DFT results

| crystal | system | functional | result |
|---|---|---|---|
| gaseous ScOF | name: fluorooxoscandium | ωB97M-V//ωB97X-D3(BJ) | Sc 4s share of the extra electron's orbital in the relaxed anion 60 %; Sc 3d share of the extra electron's orbital in the relaxed anion 8 %; share of the extra electron's orbital in the relaxed anion that lies outside the free atoms' occupied shells 30 %; root-mean-square radius of the extra electron's orbital in the relaxed anion 2.5 Å |
| gaseous Sc(SH) | name: (sulfanyl)scandium | ωB97M-V//ωB97X-D3(BJ) | Sc 4s share of the extra electron's orbital in the relaxed anion 77 %; share of the extra electron's orbital in the relaxed anion that lies outside the free atoms' occupied shells 16 %; root-mean-square radius of the extra electron's orbital in the relaxed anion 2.7 Å |